First-principles data

* Ag4AuRh (Pmmm, no. 47): N12 D(E) averaged from about 0.2 eV below to about 0.2 eV above EF 0.616 states/eV per atom, spin polarization around the Fermi energy -26.48 %, largest local magnetic moment (spin contribution) 0.417 μB
* Mn2Ni3Co (P2/m, no. 10), on the lattice of CoNi3Al2: optB88-vdW net spin moment 1.71 μB per atom
* BiNa2Cs (Pmmn, no. 59), -1.5% uniaxial strain along [010], other dimensions held: HSE mean nearest-neighbour (NN) spacing 3.432 angstrom, minimum distance from Na to its nearest neighbors 3.216 angstrom, longest Na bond length in the first coordination shell 3.283 angstrom
* Co3ZrSi2 (P6/mmm, no. 191): HSE lowest zone-center optical phonon frequency (negative if imaginary) -70.05 cm^-1